compound, space group, theory, result
TbPtGe, "Pnma, #62", r2SCAN, plasma frequency 3.99 eV; rms Fermi velocity 5.35 ×10⁵ m/s; resistivity times mean free path 17.6 ×10⁻¹⁶ Ω m²; lowest plasma frequency 3.46 eV; highest plasma frequency 4.82 eV; resistivity times mean free path along best axis 12.0 ×10⁻¹⁶ Ω m²
Ni2GaSe3, "Cc, #9", r2SCAN, plasma frequency 0.29 eV; rms Fermi velocity 1.14 ×10⁵ m/s; resistivity times mean free path 719 ×10⁻¹⁶ Ω m²; lowest plasma frequency 0.24 eV; highest plasma frequency 0.37 eV; resistivity times mean free path along best axis 480 ×10⁻¹⁶ Ω m²
CuMn4InSe8, "F-43m, #216", r2SCAN, plasma frequency 2.33 eV; rms Fermi velocity 3.46 ×10⁵ m/s; resistivity times mean free path 33.2 ×10⁻¹⁶ Ω m²; spin polarisation of current 99 %
Cr2V4S9, C2/c, r2SCAN, plasma frequency 0.60 eV; rms Fermi velocity 0.78 ×10⁵ m/s; resistivity times mean free path 115 ×10⁻¹⁶ Ω m²; lowest plasma frequency 0.52 eV; highest plasma frequency 0.65 eV; resistivity times mean free path along best axis 97.9 ×10⁻¹⁶ Ω m²
yttrium nickelate, "R-3c, #167", r2SCAN+U, plasma frequency 2.79 eV; rms Fermi velocity 5.31 ×10⁵ m/s; resistivity times mean free path 35.1 ×10⁻¹⁶ Ω m²; lowest plasma frequency 2.73 eV; highest plasma frequency 2.91 eV; resistivity times mean free path along best axis 34.6 ×10⁻¹⁶ Ω m²
ErNi2Ge2, "I4/mmm, #139", r2SCAN, plasma frequency 5.01 eV; rms Fermi velocity 5.02 ×10⁵ m/s; resistivity times mean free path 10.9 ×10⁻¹⁶ Ω m²; lowest plasma frequency 4.49 eV; highest plasma frequency 5.90 eV; resistivity times mean free path along best axis 8.83 ×10⁻¹⁶ Ω m²
Y2IrSi3, P63/mmc, r2SCAN, plasma frequency 2.67 eV; rms Fermi velocity 4.70 ×10⁵ m/s; resistivity times mean free path 35.3 ×10⁻¹⁶ Ω m²; lowest plasma frequency 2.57 eV; highest plasma frequency 2.71 eV; resistivity times mean free path along best axis 33.7 ×10⁻¹⁶ Ω m²
HoRh2Si2, "I4/mmm, #139", r2SCAN, plasma frequency 4.40 eV; rms Fermi velocity 5.33 ×10⁵ m/s; resistivity times mean free path 15.2 ×10⁻¹⁶ Ω m²; lowest plasma frequency 3.82 eV; highest plasma frequency 5.38 eV; resistivity times mean free path along best axis 10.8 ×10⁻¹⁶ Ω m²